DFT (r2SCAN) predicts that a V_O⁰ center in ilmenite CoMnO₃ (O-rich conditions) has an energy of formation of 3.8 eV.
DFT (r2SCAN) predicts that a V_Zn⁰ center in calcium copper zinc phosphide (Ca₂CuZn₂P₃) [No. 194] (Zn-rich conditions) has an energy of formation of 0.8 eV.
DFT (r2SCAN) gives a V_Zn⁰ center in CaPd₂Zn₉ intermetallic [No. 141] (Zn-rich conditions) an energy of formation of 1.0 eV.
DFT (r2SCAN) predicts that a V_O⁰ center in hafnium tin oxide (Hf₃SnO₈) [No. 1] (O-rich conditions) has an energy of formation of 4.5 eV.
r2SCAN+rVV10 gives a V_Te⁰ center in magnesium mercury telluride (MgHgTe₂) [No. 160] (Te-rich conditions) an energy of formation of 1.8 eV.
DFT (r2SCAN) gives a V_O⁰ center in perovskite holmium scandate (O-rich conditions) an energy of formation of 7.1 eV.
DFT (r2SCAN) gives a V_Cu⁰ center in Mg₂CuAg intermetallic [No. 123] (Cu-rich conditions) an energy of formation of 0.4 eV.
DFT (r2SCAN) gives a V_N⁰ center in scandium zirconium nitride (Sc₅ZrN₄) [No. 12] (N-rich conditions) an energy of formation of 4.4 eV.
r2SCAN+rVV10 gives a neutral Cd vacancy in Mg3CdSe4 [P-43m] (Cd-rich) an energy of formation of 4.4 eV.
DFT (r2SCAN) gives a V_In⁰ center in indium tin bromide (InSn₂Br₅) [No. 140] (In-rich conditions) an energy of formation of 2.0 eV.
DFT (r2SCAN) gives a neutral N vacancy in La2TlN [Cmcm] (N-rich) an energy of formation of 3.3 eV.
r2SCAN+rVV10 gives a V_Se⁰ center in magnesium mercury zinc selenide (Mg₂HgZnSe₄) [No. 121] (Se-rich conditions) an energy of formation of 2.6 eV.
DFT (r2SCAN) predicts that a V_Zn⁰ center in orthorhombic BaZn₂As₂ (Zn-rich conditions) has an energy of formation of 1.2 eV.
DFT (r2SCAN) gives a V_N⁰ center in ZnGa₂GeN₄ [No. 121] (N-rich conditions) an energy of formation of 3.7 eV.
DFT (r2SCAN) gives a V_Cu⁰ center in ZrPtCu₄ intermetallic [No. 216] (Cu-rich conditions) an energy of formation of 1.0 eV.
DFT (r2SCAN) gives a V_O⁰ center in double perovskite lanthanum magnesium titanate (O-rich conditions) an energy of formation of 6.5 eV.
DFT (r2SCAN) gives a neutral Rh vacancy in ternary skutterudite Rh2Ge3S3 [R-3] (Rh-rich) an energy of formation of 3.7 eV.
DFT (r2SCAN) predicts that a V_Ta⁰ center in ScTaRu₂ intermetallic [No. 225] (Ta-rich conditions) has an energy of formation of 3.8 eV.
DFT (r2SCAN) predicts that a neutral Ce vacancy in Ce6YO12 [R-3] (Ce-rich) has an energy of formation of 7.9 eV.
DFT (r2SCAN) predicts that a V_Pd⁰ center in lanthanum palladium germanide (LaPd₂Ge₂) [No. 139] (Pd-rich conditions) has an energy of formation of 1.4 eV.
DFT (r2SCAN) predicts that a V_N⁰ center in Zr₆ON [No. 148] (N-rich conditions) has an energy of formation of 4.1 eV.
r2SCAN+rVV10 predicts that a V_Cd⁰ center in magnesium cadmium sulfide (Mg₃CdS₄) [No. 115] (Cd-rich conditions) has an energy of formation of 4.7 eV.
DFT (r2SCAN) predicts that a V_N⁰ center in zirconium beryllium nitride (Zr₄BeN₂) [No. 63] (N-rich conditions) has an energy of formation of 4.5 eV.
DFT (r2SCAN) gives a V_N⁰ center in yttrium indium nitride (Y₂InN) [No. 63] (N-rich conditions) an energy of formation of 4.2 eV.